Calculated properties

Task: estimate the HSE06 ΔSCF on r2SCAN+rVV10 geometries result for an Al atom (in AlClHO; bonded to O and Cl, and to 2 O of the surface) of the adsorbed product of the step O-AlCl2* + H2O → O-AlCl(OH)* + HCl (earlier: AlCl3 monomer binds at O-H and loses Cl as HCl) on (0001)-oriented hexagonal La2O3 with a hydroxylated surface carrying 10.0 OH sites per nm² (coverage 0.83 per nm²) (remark: not checked against measurements; one of several forms of this termination; the surface is metastable, as it has a lower form; the product may have lower forms; a little less sure, as it converged slowly).
Answer: E_B(Al 2p3/2) − E_B(Al 2p3/2 of Al bonded to 3 Cl in gas-phase AlCl3) -5.20 eV